Computed values

When a Zn atom (bonded to 4 O; 3.01 Å from the defect) at interstitial H (charge -1; as H on metal; nearest metals Zn at 1.7 Å, Zn at 1.9 Å, Zn at 2.1 Å, Ga at 2.7 Å and Zn at 2.7 Å) in low-density a-InGaZnO<sub>4</sub> model with ρ = 5.53 g·cm⁻³ is calculated with LAK on r2SCAN geometries (remark: such values missed their lab check; a learned potential made the glass; usually not the lowest form at this charge), the quadrupole coupling C_Q of ⁶⁷Zn is 30.3 MHz.